At the HSE level, the Lu_Hf–Al_Hf pair in monoclinic hafnium oxide (remark: the host may rearrange around Al_Hf–Lu_Hf(0)) shows a metastable transition level above valence band (0/-1) of 1.34 eV and a metastable transition level below conduction band (0/-1) of 4.35 eV. At the r²SCAN level, the Mg_Zr–Hf_Zr pair in m-zirconia shows a metastable transition level above valence band (0/-1) of 0.75 eV and a metastable transition level above valence band (-1/-2) of 0.35 eV. At the PBE0 level, interstitial O in HfZrO4 [Pc] (an ordered alloy) (remark: the host may rearrange around O_i(+2)) shows a metastable transition level above valence band (+2/+1) of 1.47 eV. According to r²SCAN, an O_i center in alpha-alumina [R-3c] has a metastable transition level above valence band (0/-1) of 3.72 eV and a metastable transition level above valence band (-1/-2) of 3.16 eV.